Calculated properties

MgCdZn4S6 (R3m), In-on-Cd substitution, 1 of 4 replaced by r2SCAN (remark: doubtful: the moment doesn't fit the electron count, so bands are partly filled on this k-mesh) -> theoretical widest gap near the Fermi level 1.806 eV, theoretical gap between filled and empty levels 0.000 eV
Ta2Te3 (P21/m) by LDA -> density of states within about 0.2 eV of the Fermi level 0.385 states/eV per atom
Sn3Te4 (R-3m), As-on-Sn substitution (site 2 of 2), 1 of 12 replaced by optB86b-vdW (remark: doubtful: it includes the strain energy of another functional's geometry) -> substitution energy 0.7 eV
Ca2MgCu4Si3 (C222), Y-on-Ca substitution, 1 of 6 replaced by r²SCAN+SOC -> density of states within about 0.4 eV of the Fermi level 0.395 states/eV per atom
TiIr2In (P4/mmm), (110) surface, 8.4 Å thin film by r2SCAN -> density of states within about 0.2 eV of the Fermi level 0.633 states/eV per atom
Cs2GeCl5Br (I4mm), (100) surface, 7.3 Å thin film by HSE06 -> surface energy 0.1 J/m2
HfVO4 (P21/c), (001) surface, 4.9 Å thin film by HSE06 -> electron affinity 4.5 eV
La4Sn3 (I-43d) by PBEsol -> energy of formation -0.8 eV/atom
Mn2Rh3Ge (Cmmm) by r2SCAN -> bulk modulus 189 GPa
TlNbOF4 (C2), (100) surface, 13.9 Å thin film by HSE06 -> electron affinity 3.9 eV
Ir2InO6 (P-31m), (11-20) surface, 7.7 Å thin film by PBEsol (remark: doubtful: the cells may differ in a second way, such as a distortion that only some of them made, so their differences needn't come from the stated change) -> density of states within about 0.2 eV of the Fermi level 0.557 states/eV per atom, largest spin moment on one atom 0.000 μB
YCuW2O8 (P2/c), La-on-Y substitution, 1 of 4 replaced by r²SCAN+D3(BJ)-ATM (remark: doubtful: the cell isn't fully relaxed) -> theoretical widest gap near the Fermi level 1.178 eV, theoretical gap between filled and empty levels 1.178 eV
InSnBr3 (R3c), (11-20) surface, 11.9 Å thin film by HSE06 (remark: doubtful: the cells may differ in a second way, such as a distortion that only some of them made, so their differences needn't come from the stated change) -> ionization energy 6.2 eV
YSc2Hf3C3N3 (Cm) by PBEsol -> volume 12 Å³/atom
CdHg3Se3Te (R3m) by PBEsol0 -> theoretical widest gap near the Fermi level 0.720 eV, theoretical gap between filled and empty levels 0.720 eV
Hf3S3Se2Te (P3m1), neutral antisite Se on the Te sublattice, supercell size: 36 atoms, reference: pure elements by SevenNet-0 (machine-learned potential) (remark: doubtful: it includes the strain energy of another functional's geometry) -> defect formation energy -0.9 eV